Computed values

PdAsP [Cc] by r2SCAN (remark: doubtful: it includes the strain energy of another functional's geometry) => formation energy -0.38 eV per atom
Hf3ZrAl12 [Amm2] by PBEsol (remark: doubtful: it relaxed to a cell whose proportions differ from the given one's by over 8%) => formation energy -0.43 eV per atom